DFT results

[ωB97X-D3(BJ)] the gas-phase oxidative addition Pt(CH3)2(cod) + Cl2 → Pt(CH3)2(cod)Cl2, cod: 1,5-cyclooctadiene: Hirshfeld charge on the Pt in the first reactant = 0.36 e, Cl-Cl distance (reacting bond in the second reactant) = 1.98 Å, Cl-Cl Mayer bond order (reacting bond in the second reactant) = 1.10, Hirshfeld charge on the Cl at the reaction site in the second reactant = 0 e